DFT results

[DFT (r2SCAN)] RhTa (#11), Nb_Ta, 1 of 16 replaced: mean density of states in a window of roughly ±0.4 eV centred on E_F = 0.668 states/eV per atom
[WC] CuFeTa4 (#124), Cr_Fe, 1 of 4 replaced: mean density of states in a window of roughly ±0.4 eV centred on E_F = 1.018 states/eV per atom, spin polarization P close to the Fermi level = 2.92 %, net μ_spin per cell = 3.199 Bohr magnetons, maximum spin magnetic moment on a single atom = 0.974 Bohr magnetons
[DFT (LDA)] InGa2N2As (P3m1), neutral Ga vacancy (next to 1 N), 24-atom cell: mean density of states in a window of roughly ±0.4 eV centred on E_F = 0.183 states/eV per atom
[optB88-vdW] Cu7LaO12 (#204), Pt_Cu (6-fold site), 1 of 14 replaced: mean density of states in a window of roughly ±0.4 eV centred on E_F = 0.495 states/eV per atom
[hybrid DFT (HSE06)] AsGa3In3N5 (#8), O_N (site 4 of 5), 1 of 15 replaced: mean density of states in a window of roughly ±0.4 eV centred on E_F = 0.039 states/eV per atom
[GAM] GaMgNiSr (#160), Ba_Sr, 1 of 8 replaced: mean density of states in a window of roughly ±0.4 eV centred on E_F = 0.685 states/eV per atom
[DFT (r2SCAN)] NbMoSeTe3 (P3m1): mean density of states in a window of roughly ±0.4 eV centred on E_F = 0.329 states/eV per atom, spin polarization P close to the Fermi level = -21.04 %, maximum spin magnetic moment on a single atom = 0.574 Bohr magnetons
[BEEF-vdW] TiNb2Ni3Cu3Al3 (Imm2): mean density of states in a window of roughly ±0.4 eV centred on E_F = 0.474 states/eV per atom, mixing energy relative to TiNiCuAl and NbNiCuAl in the F-43m structure = -14.27 meV atom⁻¹
[hybrid DFT (HSE06)] V12Pt3As (Pmmm), neutral V vacancy (site 4 of 5), 32-atom cell: mean density of states in a window of roughly ±0.4 eV centred on E_F = 0.656 states/eV per atom
[DFT (r2SCAN)] Rb5Hg19 (I4/m), Cd substituting for Hg (4-fold site), 1 in 19: mean density of states in a window of roughly ±0.4 eV centred on E_F = 0.358 states/eV per atom
[r2SCAN+SOC] Al2ScSi (#119): mean density of states in a window of roughly ±0.4 eV centred on E_F = 0.334 states/eV per atom
[BEEF-vdW] Ba2GaGePt6 (#166): mean density of states in a window of roughly ±0.4 eV centred on E_F = 0.408 states/eV per atom